Computed values

When WMo (Cmmm) ([100]–[001] shear strain: +1.5%) is calculated with PBEsol, the average DOS within approximately ±0.2 eV of the Fermi level is 0.542 states/eV per atom, the ΔE vs. the undeformed cell is 1.384 meV atom⁻¹ and the shearing stress (τ) is 1.942 GPa. When Ti3MoAl8 (Imm2) is calculated with EAM (force field) (remark: without LO-TO splitting), the ω_max(Γ) is 282 cm^-1. We ran LDA on Rb3TaO8 (I-42m) (+2.4% uniaxial strain along [100]) and found that its ΔE vs. the undeformed cell is 1.925 meV atom⁻¹ and its uniaxial tensile stress (negative in compression) is 1.895 GPa. We ran LDA on AlB2N3 (P63mc) and found that its cell volume per atom is 7.3 A^3/atom.